First-principles data

Ag1 In3 La2 (space group Cm) was studied in SevenNet-l3i5 (machine-learned potential), where its ΔE<sub>f</sub> equals -0.52 eV/atom. Ag2 Au1 F6 Na3 (space group C2/m) was studied in PET-MAD-S 1.6 (machine-learned potential), where its ΔE<sub>f</sub> equals -2.03 eV/atom. C2 Ge1 Si4 Sn5 (space group Cm) was studied in PBEsol, where its ΔE<sub>f</sub> equals 0.33 eV/atom. Within r2SCAN+D3(BJ), As1 P1 Sn2 (space group R3m) (remark: doubtful: it includes the strain energy of another functional's geometry) is found to have a ΔE<sub>f</sub> of 0.02 eV/atom. Within PBEsol, CaAgCuSi2 (space group I-4m2) is found to have a ΔE<sub>f</sub> of -0.37 eV/atom. Within PET-OMAD-S (machine-learned potential), Ag1 Pb1 S2 Se1 Y1 (space group Cmcm) is found to have a ΔE<sub>f</sub> of -1.04 eV/atom. Within SevenNet-l3i5 (machine-learned potential), Ba2 In1 O8 Rh3 (space group R3m) is found to have a ΔE<sub>f</sub> of -1.38 eV/atom. Ge5Si3C2 (space group R3m) was studied in r2SCAN, where its ΔE<sub>f</sub> equals 0.45 eV/atom. CaYPd6Au4 (space group Immm) was studied in r2SCAN+SOC, where its ΔE<sub>f</sub> equals -0.53 eV/atom. Within PET-MAD-S 1.6 (machine-learned potential), Au1 Ga1 Li1 Sc1 (space group F-43m) is found to have a ΔE<sub>f</sub> of -0.64 eV/atom. Within rVV10, ZrSnPtS6 (space group P3m1) is found to have a ΔE<sub>f</sub> of -0.88 eV/atom. Within rMS-RPBEl, CoAgSn4 (space group P4/mmm) is found to have a ΔE<sub>f</sub> of -0.03 eV/atom. Within HSE06, MgPb2S3 (space group P3m1) is found to have a ΔE<sub>f</sub> of -0.77 eV/atom. Ir1 P1 Te1 (space group P2<sub>1</sub>3) was studied in PET-MAD-S 1.6 (machine-learned potential), where its ΔE<sub>f</sub> equals -0.59 eV/atom. Within PET-OMAD-S (machine-learned potential), P1 Pd1 Ru1 (space group F-43m) is found to have a ΔE<sub>f</sub> of -0.53 eV/atom. Within mBEEF, Ag5 La1 (space group F-43m) is found to have a ΔE<sub>f</sub> of -0.23 eV/atom. Within PBEsol, Co6 Sn3 Ti2 Zr1 (space group Immm) is found to have a ΔE<sub>f</sub> of -0.41 eV/atom. Fe3 Mo1 (space group I4/mmm) was studied in SCAN+rVV10 (remark: doubtful: it relaxed to a cell whose proportions differ from the given one's by over 8%), where its ΔE<sub>f</sub> equals 0.19 eV/atom. H1 I1 O1 Sr1 (space group P6<sub>3</sub>mc) was studied in r2SCAN+D3(BJ), where its ΔE<sub>f</sub> equals -2.14 eV/atom. Cd5STe4 (space group I-4m2) was studied in LDA, where its ΔE<sub>f</sub> equals -0.39 eV/atom. Within MS-PBEl, barium hexafluorosilicate (BaSiF<sub>6</sub>) (space group Fm-3m) is found to have a ΔE<sub>f</sub> of -3.41 eV/atom. Experiment gives BaSiF6 (R-3m) a formation enthalpy of -677.42 kcal/mol, or -3.672 eV/atom. Al5 Rh1 (space group P4/mmm) was studied in HSE06 (remark: doubtful: it includes the strain energy of another functional's geometry), where its ΔE<sub>f</sub> equals -0.42 eV/atom. Pb1 Sr3 Te4 (space group P4/mmm) was studied in TPSS (remark: doubtful: it includes the strain energy of another functional's geometry), where its ΔE<sub>f</sub> equals -1.48 eV/atom. Within PBEsol, Au1 Se2 Y1 (space group C2/m) is found to have a ΔE<sub>f</sub> of -1.06 eV/atom. Ag1 Au1 Sc1 (space group I4mm) was studied in PET-OMat-S (machine-learned potential), where its ΔE<sub>f</sub> equals -0.60 eV/atom. K1 Li1 O4 Zn3 (space group Cm) was studied in PBEsol, where its ΔE<sub>f</sub> equals -1.54 eV/atom. Within HSE06, BaAlGaTe4 (space group P-42m) is found to have a ΔE<sub>f</sub> of -1.01 eV/atom. La1 Na1 O4 Zr1 (space group P4/nmm) was studied in vdW-DF-cx (remark: doubtful: it includes the strain energy of another functional's geometry), where its ΔE<sub>f</sub> equals -3.19 eV/atom. ScZn2 (space group P6/mmm) was studied in LDA (remark: doubtful: it includes the strain energy of another functional's geometry), where its ΔE<sub>f</sub> equals -0.41 eV/atom. Within PBEsol, Cu2 Mg1 Te2 (space group R-3m) is found to have a ΔE<sub>f</sub> of -0.32 eV/atom. Ag1 Au1 Ni4 Pd2 Sn4 (space group Immm) was studied in BEEF-vdW, where its ΔE<sub>f</sub> equals -0.13 eV/atom. Within SevenNet-0 (machine-learned potential), NbWPt2 (space group Pmmm) is found to have a ΔE<sub>f</sub> of -0.46 eV/atom.